Calculated properties

When the reaction H2O* + O* → 2 OH* on Si-terminated MnP-type RhSi(011) (axes b < a < c) is calculated with harmonic transition-state theory on optB88-vdW//rev-vdW-DF2 (remark: the same calculation in rev-vdW-DF2 missed its lab check on barriers; the barrier may be too low, as DFT didn't follow the whole path), the log10(k_rev/s⁻¹) at 300 °C, per site at unit coverages is -4.3.
When H atom transfer from adsorbed CH₃NH₂ to the Si-terminated NbSi₂(101̄2) surface, leaving CH₂NH₂* is calculated with harmonic transition-state theory on rev-vdW-DF2 (remark: this method missed its lab check on barriers), the log10(k_rev/s⁻¹) at 300 °C, per site at unit coverages is -0.7 and the common logarithm of the reaction probability per molecule striking the surface from the gas at 300 °C is -6.2.
When MoOCl₄* dissociation to MoCl₄* + O* at the (111) surface of molybdenum is calculated with harmonic transition-state theory on r2SCAN+rVV10//rev-vdW-DF2 (remark: the same calculation in rev-vdW-DF2 missed its lab check on barriers; it probably has a faster way to split; only an estimate, as no saddle converged; a reactant or product has no intact minimum), the log10(k_rev/s⁻¹) at 300 °C, per site at unit coverages is 8.2.
When the reaction Si2* → 2 Si* on Ru(10-15) is calculated with harmonic transition-state theory on optB88-vdW//rev-vdW-DF2 (remark: the same calculation in rev-vdW-DF2 missed its lab check on barriers), the log10(k_rev/s⁻¹) at 300 °C, per site at unit coverages is 5.0.
We ran harmonic transition-state theory on optB88-vdW//rev-vdW-DF2 on the reaction Ti(CH3)2* + H* → Ti(CH3)* + CH4* on Si-terminated C49-TiSi2(021) (axes a < c < b) (remark: the same calculation in rev-vdW-DF2 missed its lab check on barriers; the barrier may be far too high, as the path may not begin at the reactant's lowest pose; the path may not begin at the reactant's pose) and found that its log10(k_rev/s⁻¹) at 300 °C, per site at unit coverages is 0.7.
We ran harmonic transition-state theory on RPBE//rev-vdW-DF2 on *SiI₂N(CH₃)₂ → *N(CH₃)₂ + *SiI₂ on the Si-terminated (112) facet of tetragonal-phase MoSi₂ (remark: a pose with a barely broken bond is lower) and found that its log10(k_rev/s⁻¹) at 300 °C, per site at unit coverages is 7.2.
We ran harmonic transition-state theory on optB88-vdW//rev-vdW-DF2 on the reaction hfac* + H2O* → Hhfac* + OH* on Cu(111) (Hhfac: hexafluoroacetylacetone (enol), hfac: hexafluoroacetylacetonate) (remark: the same calculation in rev-vdW-DF2 missed its lab check on barriers) and found that its log10(k_rev/s⁻¹) at 300 °C, per site at unit coverages is 10.4.
We ran harmonic transition-state theory on r2SCAN+rVV10//rev-vdW-DF2 on the reaction RhF6* + Zn* → RhF5* + ZnF* on Rh(111) (remark: the same calculation in rev-vdW-DF2 missed its lab check on barriers; the energy of spin polarization is rev-vdW-DF2's; the path may rise further; only an estimate, as no saddle converged; the slab's lower magnetic state isn't used) and found that its log10(k_rev/s⁻¹) at 300 °C, per site at unit coverages is -6.7.
We ran harmonic transition-state theory on rev-vdW-DF2 on the formation of SiH₂* and hfac* from SiH₂OC(CF₃)(CHC(CF₃)(O))* on the (111) facet of Ir (hfac: hexafluoroacetylacetonate) (remark: this method missed its lab check on barriers; further bonds break past the saddle) and found that its log10(k_rev/s⁻¹) at 300 °C, per site at unit coverages is 9.0.
When the reaction CCHCC* → CHC* + C2* on Al/Co-terminated CoAl(110) is calculated with harmonic transition-state theory on optB88-vdW//rev-vdW-DF2 (remark: the same calculation in rev-vdW-DF2 missed its lab check on barriers; the program warned about an electronic state), the log10(k_rev/s⁻¹) at 300 °C, per site at unit coverages is 5.3.
We ran harmonic transition-state theory on r2SCAN+rVV10//rev-vdW-DF2 on the elementary step Si₂H₆* + Cl* ⟶ SiH₃SiH₂* + HCl* on Ni-terminated δ-phase Ni₂Si(100) (axes b < a < c) (remark: the same calculation in rev-vdW-DF2 missed its lab check on barriers; a bond is so stretched that an adsorbate may be little more than its pieces) and found that its log10(k_rev/s⁻¹) at 300 °C, per site at unit coverages is 8.8.
When the reaction Al(CH3CH(CH2)CH3)2(Cp)* → Al(CH3CH(CH2)CH3)(Cp)* + CH3CH(CH2)CH3* on Al-terminated RuAl(100) is calculated with harmonic transition-state theory on RPBE//rev-vdW-DF2, the log10(k_rev/s⁻¹) at 300 °C, per site at unit coverages is 4.3 and the common logarithm of the reaction probability per molecule striking the surface from the gas at 300 °C is -14.6.
When the reaction SiH3OC(CH3)(CHC(CH3)(O))* → SiH2OC(CH3)(CHC(CH3)(O))* + H* on Pt(111) is calculated with harmonic transition-state theory on optB88-vdW//rev-vdW-DF2 (remark: the same calculation in rev-vdW-DF2 missed its lab check on barriers; it probably has a faster way to split; the saddle is mainly another motion than the bond's breaking), the log10(k_rev/s⁻¹) at 300 °C, per site at unit coverages is -2.0 and the common logarithm of the reaction probability per molecule striking the surface from the gas at 300 °C is 0.0.
We ran harmonic transition-state theory on optB88-vdW//rev-vdW-DF2 on the formation of Ti(N(CH₃)₂)2Cl* and AlClI₂* from Ti(N(CH₃)₂)2Cl₂* and AlI₂* on the Al termination of γ-TiAl(110) (remark: the same calculation in rev-vdW-DF2 missed its lab check on barriers) and found that its log10(k_rev/s⁻¹) at 300 °C, per site at unit coverages is 9.4.
When bond cleavage in Mo(NH₂)F₃* yielding Mo(NH)F₃* and H* on the Mo/N-terminated (001) facet of β-phase Mo₂N is calculated with harmonic transition-state theory on r2SCAN+rVV10//rev-vdW-DF2 (remark: the same calculation in rev-vdW-DF2 missed its lab check on barriers; the program warned about an electronic state), the log10(k_rev/s⁻¹) at 300 °C, per site at unit coverages is 1.2.
We ran harmonic transition-state theory on rev-vdW-DF2 on the loss of one O atom from adsorbed OSiO to the Al/Ir-terminated IrAl(110) surface, leaving SiO* and O* (remark: this method missed its lab check on barriers; a pose that displaces a surface atom is lower) and found that its log10(k_rev/s⁻¹) at 300 °C, per site at unit coverages is 8.6.
When the reaction SiH2Cl2* → SiH2Cl* + Cl* on Co/Si-terminated CoSi(100) precovered with 8.5 Cl per nm² (A = 1.17 nm²) is calculated with harmonic transition-state theory on rev-vdW-DF2 (remark: this method missed its lab check on clean surfaces' barriers; the surface itself rearranges; the layer rearranges into a higher form than its reference, and a lower one may exist), the log10(k_rev/s⁻¹) at 300 °C, per site at unit coverages is 3.4.
When the reaction Ti(NH)F3* → Ti(HF)NF2* on N/Ti-terminated TiN(100) is calculated with harmonic transition-state theory on rev-vdW-DF2 (remark: this method missed its lab check on barriers; a bond is so stretched that an adsorbate may be little more than its pieces), the base-10 logarithm of the reverse reaction rate constant in s⁻¹ at 300 °C is 11.9.
When CH₂C* dissociation into CH₂* and C* on the Al/Sc-terminated Al₃Sc(111) surface is calculated with harmonic transition-state theory on optB88-vdW//rev-vdW-DF2 (remark: the same calculation in rev-vdW-DF2 missed its lab check on barriers; an adsorbed atom has sunk below the surface), the log10(k_rev/s⁻¹) at 300 °C, per site at unit coverages is -6.1.
When the RuO₃_ads → RuO₂_ads + O_ads step on the Ru/Si-terminated surface of CsCl-type RuSi(110) is calculated with harmonic transition-state theory on RPBE//rev-vdW-DF2 (remark: the surface itself rearranges; only an estimate, as no saddle converged; a reactant or product has no intact minimum), the log10(k_rev/s⁻¹) at 300 °C, per site at unit coverages is 5.6.
We ran harmonic transition-state theory on optB88-vdW//rev-vdW-DF2 on CH₂C* → CHC* + H* on the Si-terminated tetragonal WSi₂(112) surface (remark: the same calculation in rev-vdW-DF2 missed its lab check on barriers) and found that its log10(k_rev/s⁻¹) at 300 °C, per site at unit coverages is 1.5.
We ran harmonic transition-state theory on optB88-vdW//rev-vdW-DF2 on the reaction WF6* + BH2* → WF5* + BH2F* on W(110) (remark: the same calculation in rev-vdW-DF2 missed its lab check on barriers; the path may rise further; only an estimate, as no saddle converged; further bonds break past the saddle) and found that its log10(k_rev/s⁻¹) at 300 °C, per site at unit coverages is -4.0.
When the elementary step SiClCH₂CHCH₂* → CH₂CHCH₂* + SiCl* on NiSi(111) with mixed Ni/Si termination is calculated with harmonic transition-state theory on optB88-vdW//rev-vdW-DF2 (remark: the same calculation in rev-vdW-DF2 missed its lab check on barriers), the log10(k_rev/s⁻¹) at 300 °C, per site at unit coverages is -0.3.
We ran harmonic transition-state theory on optB88-vdW//rev-vdW-DF2 on the reaction CH3CCH* → CH2CCH* + H* on Si-terminated TaSi2(10-12) (remark: the same calculation in rev-vdW-DF2 missed its lab check on barriers; the surface itself rearranges) and found that its log10(k_rev/s⁻¹) at 300 °C, per site at unit coverages is 8.3.
We ran harmonic transition-state theory on rev-vdW-DF2 on the reaction SiH2I2* → SiHI2* + H* on Si-terminated CoSi2(111) precovered with 4.0 (Cp) per nm² (A = 1.49 nm²) (remark: this method missed its lab check on clean surfaces' barriers; the layer rearranges into a higher form than its reference, and a lower one may exist) and found that its log10(k_rev/s⁻¹) at 300 °C, per site at unit coverages is 9.6.
When the reaction CpH* → (Cp)* + H* on Al-terminated Al3Ta(110) is calculated with harmonic transition-state theory on RPBE//rev-vdW-DF2 (remark: a lower minimum than the products' lies just after the saddle), the log10(k_rev/s⁻¹) at 300 °C, per site at unit coverages is 6.1.
We ran harmonic transition-state theory on RPBE//rev-vdW-DF2 on the reaction Cu(acac)2* → Cu(CH3C(O)CHC(CH2)O)(acac)* + H* on Al-terminated θ-CuAl2(001) (acac: acetylacetonate) (remark: the surface itself rearranges; a bond is so stretched that an adsorbate may be little more than its pieces; it probably has a faster way to split) and found that its log10(k_rev/s⁻¹) at 300 °C, per site at unit coverages is 4.3.
When the reaction CNH2* → NH2* + C* on Si-terminated TiSi(210) (axes b < c < a) is calculated with harmonic transition-state theory on optB88-vdW//rev-vdW-DF2 (remark: the same calculation in rev-vdW-DF2 missed its lab check on barriers; the surface itself rearranges), the log10(k_rev/s⁻¹) at 300 °C, per site at unit coverages is 0.3.
We ran harmonic transition-state theory on optB88-vdW//rev-vdW-DF2 on the reaction SiH3OC(CH3)(CHC(CH3)(O))* → acac* + SiH3* on Ni(111) (acac: acetylacetonate) (remark: the same calculation in rev-vdW-DF2 missed its lab check on barriers; the path may rise further; it probably has a faster way to split; only an estimate, as no saddle converged) and found that its log10(k_rev/s⁻¹) at 300 °C, per site at unit coverages is -0.8 and its common logarithm of the reaction probability per molecule striking the surface from the gas at 300 °C is 0.0.
When the elementary step Al(CH₃)₂Cl₂* + Ti(CH₃)Cl₂* → Ti(CH₃)₂Cl₂* + Al(CH₃)Cl₂* on Al-terminated Al₃Ti(110) is calculated with harmonic transition-state theory on r2SCAN+rVV10//rev-vdW-DF2 (remark: the same calculation in rev-vdW-DF2 missed its lab check on barriers; close to its periodic image, so may depend on the cell's size; only an estimate, as no saddle converged), the log10(k_rev/s⁻¹) at 300 °C, per site at unit coverages is -0.4.